When a substitutional Lu impurity at the La site in hexagonal LaCo2 (space group P6/mmm, hexagonal) (1 in 8) is calculated with PET-OMat-S (machine-learned potential), the substitutional energy is -0.22 eV.
When the (101) surface of Ba4SnP (space group P4/mmm) (9.1 Å film) is calculated with HSE06 hybrid DFT (remark: doubtful: it includes the strain energy of another functional's geometry), the E_surf is 0.32 J m-2.
When a neutral missing Na atom in trigonal sodium hexafluoroiridate(IV) (Na2IrF6) (space group P-31m, trigonal) (27-atom cell) is calculated with r2SCAN meta-GGA, the total spin moment per cell is 4 μB and the largest atomic spin magnetic moment is 0.745 μB.
When a neutral native In interstitial in monoclinic ordered InP0.75As0.125Sb0.125 (space group Pm, monoclinic) (32-atom cell) is calculated with r2SCAN meta-GGA, the calculated energy separation between the highest filled and lowest empty states is 0.000 eV.